{"compound": "Ru2Pt2Ni5", "space_group": "No. 12", "method": "MACE-MPA-0 (machine-learned potential)", "formation enthalpy [eV per atom]": 0.05}
{"compound": "TiRuO3", "space_group": "No. 161", "method": "vdW-DF2", "formation enthalpy [eV per atom]": -2.34}